Simulation summary

Compound & Space group & Method & Result \\
\hline
RhPd5Au3 & Imm2 & DFT-r2SCAN & mean distance from Au to its 12 nearest neighbours 2.817 Å \\
FeAu5 & C2/m & DFT-r2SCAN & mean distance from Au to its 12 nearest neighbours 2.896 Å \\
Pt3AgAu & Cm & DFT-PBEsol & mean distance from Au to its 12 nearest neighbours 2.809 Å; mean distance from Ag to its 12 nearest neighbours 2.809 Å \\
Ti2AgAu3 & Imma & DFT-r2SCAN & mean distance from Au to its 12 nearest neighbours 2.950 Å \\
Pd2PtAu7Ag & Cm & DFT-r2SCAN & mean distance from Au to its 12 nearest neighbours 2.879 Å; mean distance from Pt to its 12 nearest neighbours 2.862 Å \\